DFT results

formula	space group	case	theory	result
Ba₂CaP₂	P2₁/c	at 300 K	r²SCAN+rVV10	phonon frequency at which cumulative κ_lat reaches 50% of the total 30 1/cm; phonon frequency at which cumulative κ_lat reaches 90% of the total 170 1/cm
HfMoAs	P-62m	-	r2SCAN	superconducting gap parameter Δ 0.017 meV; London penetration depth λL 95 nm; coherence length 2900 nm; renormalized Sommerfeld coefficient γ0(1 + λep) 3.6 mJ/(K² mol of formula units); N(EF) for both spins 0.38 per eV per atom; ωp 2.4 eV
Zr₂N	P4₂/mnm	-	r2SCAN	RMS Fermi speed 0.48 ×10⁶ m/s; Allen–Dynes logarithmically averaged phonon energy 26 meV; root-mean-square phonon energy ħω_2 weighted by electron–phonon coupling 35 meV; electron-phonon coupling constant λ times mean square phonon energy 500 meV²; phonon energy at which the cumulative electron-phonon coupling λ(ω) reaches half its total 24 meV; maximum phonon energy 67 meV
Rb₄ThO₄	C2/m	-	r2SCAN	root-mean-square displacement of Rb along one axis at 298 K 0.134 Å; root-mean-square displacement of Th along one axis at 298 K 0.095 Å; root-mean-square displacement of O along one axis at 298 K 0.121 Å
BiIn₂IrO₈	Cmmm	-	r2SCAN	root-mean-square displacement of Bi along one axis at 298 K 0.062 Å; root-mean-square displacement of In along one axis at 298 K 0.065 Å; root-mean-square displacement of Ir along one axis at 298 K 0.051 Å; root-mean-square displacement of O along one axis at 298 K 0.085 Å
MgCdS₂	P4̄m2	at 300 K	r2SCAN	cubic anharmonic force as a percentage of the harmonic force at classical thermal displacements 22; four-phonon scattering as a percentage of all scattering of heat-carrying phonons 15; percent of lattice heat conduction due to interband phonon tunneling 1
CsAgCl2	Cmcm	-	r²SCAN+rVV10	Cl rms displacement from equilibrium along a, ⟨u_a²⟩^(1/2), at 298 K 0.164 Å; r.m.s. amplitude of vibration of chlorine parallel to the b axis at 298 K 0.164 Å; rms displacement of Cl along c at 298 K 0.154 Å
Ti₂InC MAX phase	-	-	r2SCAN	Tc (μ* = 0.10) 0.00 K; Tc (μ* = 0.16) 0.00 K